First-principles data

## YSiTe₃ in P1̄
r²SCAN+rVV10 results
shear modulus: 14 GPa
elastic modulus: 33 GPa

## MoO(PO₄) in P4/n
r²SCAN+U results
shear modulus: 47 GPa
elastic modulus: 109 GPa

## K3Na3Bi7Te14 in Pm
r²SCAN+rVV10 results
shear modulus: 16 GPa
elastic modulus: 41 GPa

## RbNb₂O₄ in Amm2
r2SCAN meta-GGA results
shear modulus: 94 GPa
elastic modulus: 235 GPa